We ran ωB97M-V//r2SCAN+rVV10 on PH3 adsorbed on Ge(110)-(1×1)-H with monolayer H termination of the top Ge atoms (coverage 0.74 × 10¹⁴ cm⁻², molecular state) (remark: not checked against measurements) and found that its adsorption energy, defined as E(adsorbate/surface) − E(surface) − E(free adsorbate) is -0.18 eV.

We ran r2SCAN+rVV10//rev-vdW-DF2 on Rh(MeCp)(chd) adsorbed on Rh(211) precovered with 7.9 NH per nm² (1.78 nm² cell, chd: 1,3-cyclohexadiene) (remark: the slab's lower magnetic state isn't used; a rough estimate, and no saddle) and found that its molecular penetration barrier of the covering layer, gas-phase reference is -0.07 eV.

When cleavage on the (001) plane of RuO2 (P42/mnm) (rutile-type structure, cut between atomic planes 1.55 Å apart, with Ru and O outermost on both sides) is calculated with r²SCAN (remark: alternating moments, which are left out, would lower it), the decohesion energy without relaxation at a separation of 0.15 Å beyond the equilibrium interplanar spacing is 0.266 J m-2, the decohesion energy without relaxation at a separation of 0.3 Å beyond the equilibrium interplanar spacing is 0.855 J m-2, the decohesion energy without relaxation at a separation of 0.41 Å beyond the equilibrium interplanar spacing is 1.361 J m-2, the decohesion energy without relaxation at a separation of 0.45 Å beyond the equilibrium interplanar spacing is 1.547 J m-2, the decohesion energy without relaxation at a separation of 0.6 Å beyond the equilibrium interplanar spacing is 2.221 J m-2 and the decohesion energy without relaxation at a separation of 0.8 Å beyond the equilibrium interplanar spacing is 2.999 J m-2.

We ran r2SCAN+rVV10//rev-vdW-DF2 on SiCl4(ads) on Si-terminated t-WSi2(112) with preadsorbed Si (14.5 nm⁻²) (in-plane cell area 1.24 nm²) (remark: the same calculation in rev-vdW-DF2 missed its lab check on clean surfaces; an adsorbed state may be short-lived; the search may have missed a lower arrangement of the layer) and found that its energy of adsorption (negative = exothermic) is -0.43 eV and its coverage-induced change in adsorption energy from the clean surface (positive if weaker) is -0.01 eV.